Computed values

With r2SCAN meta-GGA, we obtain for Al₅Mg [P6₃/mmc] a width of the hyperbolic range of photon energy of 0.00 eV, a chroma C* of 1, a lightness L* of 96, a redness a* of 0.00, a yellowness b* of 1 and a least plasma energy over polarisations of 8.94 eV.

Calculations on the (101̄) surface plane of Nb₄Cu₂O₁₁ [Cc] with r²SCAN+U yield a surface energy of 0.85 J/m².